Calculations on nitronium hexafluoroantimonate ((NO2)SbF6) [Cmmm] with r2SCAN+rVV10 yield an E_form of -1.80 eV per atom.